Simulation summary

Task: estimate the RPBE ΔSCF on r2SCAN+rVV10 geometries result for a surface Ru atom (bonded to O and 9 Ru, and to Mo of the adsorbate; 1.2 Å below the adsorbate-free surface's top heavy atom; one of 3 alike) beside reacted MoCl5 (split into Cl4Mo (on Ru) and Cl (on Ru)) on Ru(0001), with a quarter layer of O in hcp hollows (2×2) (coverage 0.99 per nm²) (remark: its lab check passed, but had no case like this; other products may be lower).
Answer: Ru 3d5/2 BE (vs. EF, one-point calibration to experiment) 280.11 eV and Ru 3d5/2 chemical shift referenced to the substrate's own Ru 3d5/2 line 0.11 eV